Simulation summary

| formula | symmetry | functional | remark | result |
|---|---|---|---|---|
| Ba2SrBr6 | P-62m | PBEsol | - | elastic constant C13 23.64 GPa; elastic constant C33 46.18 GPa; elastic constant C44 17.77 GPa; Poisson's ratio (Hill average) 0.309; longitudinal speed of sound in a polycrystal 3.273 km/s; transverse speed of sound in a polycrystal 1.721 km/s |
| Hf3Te2 | I4/mmm, tetragonal | r2SCAN | doubtful: it includes the strain energy of another functional's geometry | formation energy -0.7 eV per atom |